compound, case, method, remark, result
3-layer stack of α-In2Se3-type In2S3 (fourfold side down) in AbBcA BaAcB AbBcA stacking, "stacking listed bottom to top, anions in uppercase", rev-vdW-DF2, "not checked against measurements; rough, as the gap is nearly or fully closed", van der Waals gap between the facing atomic planes of layers 1 and 2 from the bottom 2.914 Å; van der Waals gap between the facing atomic planes of layers 2 and 3 from the bottom 2.912 Å
"6-layer MoS2 (stacking AbA, CaC, AbA, BcB, AbA, BcB)", "stacking listed bottom to top, anions in uppercase", LDA, not checked against measurements, van der Waals gap between the facing atomic planes of layers 1 and 2 from the bottom 2.892 Å; van der Waals gap between the facing atomic planes of layers 2 and 3 from the bottom 2.897 Å; van der Waals gap between the facing atomic planes of layers 3 and 4 from the bottom 2.896 Å; van der Waals gap between the facing atomic planes of layers 4 and 5 from the bottom 2.897 Å; van der Waals gap between the facing atomic planes of layers 5 and 6 from the bottom 2.892 Å
5-layer stack of H-MoTe2 in AbA BcB AbA CaC AbA stacking, "stacking listed bottom to top, anions in uppercase", r2SCAN+rVV10, -, van der Waals gap between the facing atomic planes of layers 1 and 2 from the bottom 3.568 Å; van der Waals gap between the facing atomic planes of layers 2 and 3 from the bottom 3.560 Å; van der Waals gap between the facing atomic planes of layers 3 and 4 from the bottom 3.560 Å; van der Waals gap between the facing atomic planes of layers 4 and 5 from the bottom 3.570 Å